Formula & Symmetry & Case & Method & Remark & Absolute Seebeck coefficient S(T = 600 K) at doping level N = 1e+18 cm⁻³ [uV/K] & Absolute Seebeck coefficient S(T = 600 K) at doping level N = 1e+19 cm⁻³ [uV/K] & Absolute Seebeck coefficient S(T = 600 K) at doping level N = 1e+20 cm⁻³ [uV/K] & Absolute Seebeck coefficient S(T = 600 K) at doping level N = 1e+21 cm⁻³ [uV/K] \\
\hline
aluminium orthophosphate (AlPO4) & P21 & hole transport & r²SCAN + SOC & - & 784 & 586 & 388 & 195 \\
DyAl3(BO3)4 & R32 & holes & r²SCAN + SOC & The holes are so heavy that they may hop rather than move in bands, which the calculation assumes & 892 & 694 & 496 & 302 \\